Computed values

Within PET-OMat-S (machine-learned potential), an Al atom occupying a Ge lattice site (Al<sub>Ge</sub>) in GeLa<sub>2</sub>Rh<sub>3</sub> (space group P6<sub>3</sub>/mmc) (substituted fraction x = 1/6) is found to have a substitution energy of -0.07 eV.
The (110) surface of BeTlCl3 (space group C2/m) (20.4 Å film) was studied in r2SCAN+rVV10, where its ionization energy equals 7.13 eV.
Al<sub>2</sub>In<sub>3</sub>Ti<sub>3</sub> (10-10) (space group P-62m) (12.8 Å thin film) was studied in HSE12s, where its work function equals 3.95 eV.
Within r²SCAN, CuPSiZr (100) (space group P4/nmm) (7.1 Å thin film) is found to have a surface energy of 1.90 J/m2.
CaC6 (space group P63/mmc) was studied in optB86b-vdW, where its density of states within about 0.4 eV of the Fermi level equals 0.201 states/eV per atom.
double perovskite AlH<sub>6</sub>K<sub>2</sub>Li was studied in DD-RSH-CAM, where its calculated widest gap near the Fermi level equals 4.551 eV and its calculated gap between filled and empty levels equals 4.551 eV.
Within SG4, a neutral vacancy on the Cu sublattice (V<sub>Cu</sub>) in AgAl<sub>3</sub>Cu (space group I4mm) (45-atom cell, chemical potentials of the pure elements) (remark: doubtful: it includes the strain energy of another functional's geometry) is found to have a formation energy of 0.84 eV.
Within r2SCAN+rVV10, Sb substituting for Se in CuIn5S4Se4 (space group P-42m) (1 in 8) is found to have a substitution energy of 1.85 eV.